Computed values

Crystal  Space group  Case  Functional  Remark  Result
Ca3 Co4 Si4  I-43m, No. 217  -  r²SCAN  -  volume 16.2 Å³/atom
Tl2HgSnSe4  I-42m  -  Boltzmann equation in r2SCAN+rVV10  -  mean width of the phonons, as a share of their frequency, at 300 K by the Boltzmann equation in r2SCAN 11.85 %
Ca3 Te4 Zn1  P-43m, No. 215  -  r2SCAN, of the electrons alone, at long wavelengths  -  birefringence 0.000; refractive index 2.172
Ag1 Ga5 S8  P-4, No. 81  -  HSE  -  energy of formation -0.72 eV/atom
As1 K1 Zn1  P-6m2, No. 187  -  r2SCAN+rVV10  -  bulk modulus 38 GPa
Ge1 Po2 Y3  P-3m1, No. 164  -  r²SCAN  -  energy of formation -1.24 eV/atom
(110) Ga4 Ge1 Sb2 Te1 surface  I-42m, No. 121  -  r²SCAN  -  surface energy 0.57 J/m2
Br2 Hf1 S2  C2/m, No. 12  -  r2SCAN+D4  -  net moment 0.00 μB/atom
Be2 Mg1 Se3  Cmc21, No. 36  temperature: 300, mass of: Mg, mass: 112.4  Boltzmann equation in r2SCAN, with Mg's mass set to 112.4  -  mean lattice thermal conductivity at 300 K by the Boltzmann equation in r2SCAN, with one element's mass changed 11.30 W/(m K); lattice thermal conductivity in its best direction at 300 K by the Boltzmann equation in r2SCAN, with one element's mass changed 12.06 W/(m K); lattice thermal conductivity in its worst direction at 300 K by the Boltzmann equation in r2SCAN, with one element's mass changed 10.26 W/(m K); ratio of the best direction's lattice thermal conductivity to the worst's at 300 K by the Boltzmann equation in r2SCAN, with one element's mass changed 1.17; mean lattice thermal conductivity with one isotope of each element at 300 K by the Boltzmann equation in r2SCAN, with one element's mass changed 12.03 W/(m K); mean width of the phonons, as a share of their frequency, at 300 K by the Boltzmann equation in r2SCAN, with one element's mass changed 0.60 %
O9 P2 Ti2  C2/m, No. 12  -  DD-r2SCANH  -  excess of the least direct gap over the band gap by DD-r2SCANH 0.12 eV
Ni2 Sc7 Te2  Imm2, No. 44  -  r2SCAN+rVV10  -  energy of formation -0.70 eV/atom
(110) pyrochlore yttrium hafnate surface  Fd-3m, No. 227  -  r²SCAN  -  surface energy 1.45 J/m2
As2 H2 K1 O8 Sc1  C2/c, No. 15  -  r2SCAN+rVV10  -  net moment 0.00 μB/atom
Na1 O5 Si1 Ta1  C2/c, No. 15  -  r2SCAN+rVV10  -  volume 12.0 Å³/atom
(112) Co4 Ge1 Tc3 surface  I4/mmm, No. 139  -  r²SCAN  -  work function 4.40 eV
zincblende cadmium telluride  F-43m, No. 216  bands: hse06, direction: fastest, kelvin: 300, field: 20, length: 50, screening: 0.06  ensemble Monte Carlo (on r2SCAN's valleys corrected by HSE06, with an input set by hand)  with an input chosen by hand  maximum drift velocity of electrons 1.50 10⁷ cm/s; field at which electrons reach 90% of their maximum velocity 15 kV/cm; field at the electrons' peak velocity 19 kV/cm; fall of the electrons' velocity between the field of its maximum and twice that field 36 %; drift velocity of electrons at 20 kV/cm 1.49 10⁷ cm/s; mean energy of electrons at 20 kV/cm 0.398 eV